Calculated properties

Q: What does hybrid DFT (HSE06) give for the 2p3/2 core orbital of calcium in CaFe2Si2 (space group I4/mmm, No. 139)?
A: The binding energy below the Fermi energy is 344.13 eV.

Task: estimate the DFT (r2SCAN) result for the 3d core orbital of indium in CuAl2-type AgIn2 (reference: indium, in space group 139).
Answer: binding energy below the Fermi energy 443.87 eV, core-electron binding energy shift (ΔCEBE) -0.03 eV, initial-state core-level shift -0.05 eV and final-state relaxation component of ΔBE 0.02 eV

Task: estimate the DFT (r2SCAN) result for the 3d core orbital of niobium in Nb5Sb4 (space group I4/m, No. 87) (reference: niobium, in space group 229).
Answer: binding energy below the Fermi energy 203.05 eV, core-electron binding energy shift (ΔCEBE) 0.75 eV, initial-state core-level shift 0.82 eV and final-state relaxation component of ΔBE -0.07 eV

Q: What does DFT (r2SCAN) give for the 4f core orbital of mercury in coloradoite (mercury(II) telluride) (reference: mercury, in space group 166)?
A: The binding energy below the Fermi energy is 99.85 eV, the core-electron binding energy shift (ΔCEBE) is -0.05 eV, the initial-state core-level shift is -0.26 eV and the final-state relaxation component of ΔBE is 0.22 eV.

Task: estimate the DFT (r2SCAN) result for the 2p core orbital of chromium in Cr23C6 (space group Fm-3m, No. 225) (reference: chromium, in space group 229).
Answer: binding energy below the Fermi energy 573.69 eV, core-electron binding energy shift (ΔCEBE) -0.57 eV, initial-state core-level shift -0.52 eV and final-state relaxation component of ΔBE -0.05 eV

Q: What does hybrid DFT (HSE06) give for the 3d5/2 core orbital of barium in cubic perovskite BaNbO3 (space group Pm-3m, No. 221)?
A: The binding energy below the Fermi energy is 776.40 eV.

Task: estimate the hybrid DFT (HSE06) result for the 2p3/2 core orbital of magnesium in Mg6Al7 (space group R-3m, No. 166).
Answer: binding energy below the Fermi energy 49.77 eV

Task: estimate the hybrid DFT (HSE06) result for the Au 4f7/2 core level of CaAu2Ge2 (space group I4/mmm).
Answer: binding energy below the Fermi energy 83.82 eV

Q: What does hybrid DFT (HSE06) give for the 1s core orbital of oxygen in Y3MgO (space group Pm-3m, No. 221)?
A: The binding energy below the Fermi energy is 530.71 eV.

Task: estimate the hybrid DFT (HSE06) result for the Y 3d5/2 core level of Y3Al (space group Pm-3m).
Answer: binding energy below the Fermi energy 154.58 eV

Task: estimate the DFT (r2SCAN) result for the 3d core orbital of germanium in La3Au7Ge4 (space group C2/m, No. 12) (reference: germanium, in space group 227).
Answer: binding energy below the Fermi energy 28.84 eV, core-electron binding energy shift (ΔCEBE) -0.52 eV, initial-state core-level shift -0.10 eV and final-state relaxation component of ΔBE -0.42 eV

Task: estimate the hybrid DFT (HSE06) result for the Mg 2p3/2 core level of SrMgSn (space group Pnma) (remark: The crystal has few states at the Fermi level, so the lifted electron may raise that level in the supercell, and the energy with it. In r2SCAN such crystals' lines lay up to 0.8 eV above those with the electron taken out).
Answer: binding energy below the Fermi energy 50.40 eV

Task: estimate the DFT (r2SCAN) result for the 4f core orbital of gold in YAuSi (space group P63/mmc, No. 194) (reference: gold, in space group 225).
Answer: binding energy below the Fermi energy 85.29 eV, core-electron binding energy shift (ΔCEBE) 1.29 eV, initial-state core-level shift 1.33 eV and final-state relaxation component of ΔBE -0.04 eV

Q: What does DFT (r2SCAN) give for the 3d core orbital of tellurium in 1T-platinum ditelluride (reference: NiTe2, in space group 164)?
A: The binding energy below the Fermi energy is 573.05 eV, the core-electron binding energy shift (ΔCEBE) is 0.43 eV, the initial-state core-level shift is 0.35 eV and the final-state relaxation component of ΔBE is 0.08 eV.

Q: What does DFT (r2SCAN) give for the 3d core orbital of cadmium in Na6LiCd (space group C2/m, No. 12) (reference: cadmium, in space group 194)?
A: The binding energy below the Fermi energy is 404.72 eV, the core-electron binding energy shift (ΔCEBE) is -0.48 eV, the initial-state core-level shift is -0.40 eV and the final-state relaxation component of ΔBE is -0.09 eV.

Task: estimate the DFT (r2SCAN) result for the Pt 4f core level of NiPtSi2 (space group P21/m) (reference: platinum, in space group 225).
Answer: binding energy below the Fermi energy 73.06 eV, core-electron binding energy shift (ΔCEBE) 1.99 eV, initial-state core-level shift 1.20 eV and final-state relaxation component of ΔBE 0.79 eV